{"formula": "CdMnO3", "sg": "I4/mcm", "xc": "PBEsol", "remark": "not the ground state", "formation energy from the elements [eV/atom]": -1.42}
{"formula": "MnNiPt6", "sg": "I4/mmm, No. 139", "xc": "r2SCAN", "formation energy from the elements [eV/atom]": -0.27}
{"formula": "Ni5RuAl6", "sg": "Cmmm, No. 65", "xc": "PBEsol", "formation energy from the elements [eV/atom]": -0.67}
{"formula": "ordered NbGa0.5Al1.5", "sg": "R-3m, No. 166", "xc": "HSE06", "formation energy from the elements [eV/atom]": -0.32}
{"formula": "Ag2CdSiSe2Te2", "sg": "Pc", "xc": "PBEsol", "formation energy from the elements [eV/atom]": -0.21}
{"formula": "CaLuSi2", "sg": "Amm2, No. 38", "xc": "PBEsol", "formation energy from the elements [eV/atom]": -0.66}
{"formula": "CdAl7", "sg": "Fm-3m", "xc": "r2SCAN", "formation energy from the elements [eV/atom]": 0.10}
{"formula": "Cd2HgSe3", "sg": "Imm2, No. 44", "xc": "vdW-DF", "formation energy from the elements [eV/atom]": -0.53}
{"formula": "BaSrCaFeO6", "sg": "F-43m", "xc": "r2SCAN", "formation energy from the elements [eV/atom]": -2.37}
{"formula": "Ba2HfS4", "sg": "Pbam", "xc": "r2SCAN", "formation energy from the elements [eV/atom]": -2.18}
{"formula": "Sr4Ga3Si", "sg": "Pmm2, No. 25", "xc": "LDA", "remark": "doubtful: it includes the strain energy of another functional's geometry", "formation energy from the elements [eV/atom]": -0.51}
{"formula": "Sr4TaSbN2O6", "sg": "Amm2, No. 38", "xc": "SevenNet-0+D3(BJ) (machine-learned potential)", "formation energy from the elements [eV/atom]": -2.32}